DFT results

Crystal; Space group; System; Functional; Remark; Result
beta-Ga2O3; -; Cu replacing Ga, in its lowest form at each charge; HSE06; not checked against measurements; "defect relaxation volume in charge state +1 at E_F = E_VBM 0.9 Å^3; relaxation volume in charge state +1 with the Fermi level at the conduction band minimum 8.3 Å^3"
cubic Sc2O3; Ia-3; interstitial B, in the lowest form on its migration path; PBEsol; "a rival form or path lies close; not checked against measurements"; "defect relaxation volume in charge state +3 at E_F = E_VBM 11.7 Å^3; relaxation volume in charge state +3 with the Fermi level at the conduction band minimum 14.6 Å^3"
alpha-Al2O3; R-3c; interstitial S, in the lowest form on its migration path; HSE06; "a rival form or path lies close; not checked against measurements"; "defect relaxation volume in charge state +2 at E_F = E_VBM 19.9 Å^3; relaxation volume in charge state +2 with the Fermi level at the conduction band minimum 36.4 Å^3"
AlN; -; Co replacing Al, in its lowest form at each charge; HSE06; not checked against measurements; "defect relaxation volume in charge state +1 at E_F = E_VBM 1.2 Å^3; relaxation volume in charge state +1 with the Fermi level at the conduction band minimum 8.2 Å^3; linear strain dependence of the formation energy under in-plane biaxial tension on (001), defect charge +1, Fermi level pinned at the valence band edge 77 meV/%; slope of defect formation energy vs. tensile strain, uniaxial stress along [100], charge +1, Fermi level at the valence band edge 27 meV/%"
β-Si3N4; #176; O–vacancy defect pair (O_N–V_N), in its lowest form at each charge; HSE06; not checked against measurements; "defect relaxation volume in charge state -1 at E_F = E_VBM 0.3 Å^3; relaxation volume in charge state -1 with the Fermi level at the conduction band minimum -2.0 Å^3"
3C-SiC; F-43m; B on Si's site next to B on Si's site, in its lowest form at each charge; HSE06; "the pair may not be bound; not checked against measurements"; "defect relaxation volume in charge state -2 at E_F = E_VBM -12.0 Å^3; relaxation volume in charge state -2 with the Fermi level at the conduction band minimum -11.1 Å^3; minimum dE_f/dε over defect orientations for biaxial tensile strain in the (001) plane, q = -2, E_F at the VBM 228 meV/%; (dE_f/dε_∥)_max over orientations, (001) biaxial strain, tension positive, q = -2, E_F = E_VBM 231 meV/%; strain derivative of the defect formation energy for uniaxial stress along [110] (tensile strain positive), charge state -2, E_F at the VBM, minimum over defect orientations 119 meV/%; formation energy change per unit tensile strain under [110] uniaxial stress, highest value over orientations, q = -2, E_F at the valence band maximum 122 meV/%"
C; Fd-3m; interstitial Ag, in the lowest form on its migration path; PBEsol; the same calculation in r2SCAN missed its lab check; "defect relaxation volume in charge state +1 at E_F = E_VBM 23.6 Å^3; relaxation volume in charge state +1 with the Fermi level at the conduction band minimum 24.4 Å^3"
HfZrO4; Pc; interstitial O next to interstitial O, an ordered alloy, in its lowest form at each charge; HSE06; not checked against measurements; "defect relaxation volume in charge state +2 at E_F = E_VBM 17.9 Å^3; relaxation volume in charge state +2 with the Fermi level at the conduction band minimum 21.4 Å^3; linear strain dependence of the formation energy under in-plane biaxial tension on (001), defect charge +2, Fermi level pinned at the valence band edge -278 meV/%; slope of defect formation energy vs. tensile strain, uniaxial stress along [100], charge +2, Fermi level at the valence band edge -131 meV/%"